First-principles data

In3PAsSb (Cm), biaxial ε_∥ = +2.4%, (100) plane | RPBE+D3 | volume per atom 31 Å³/atom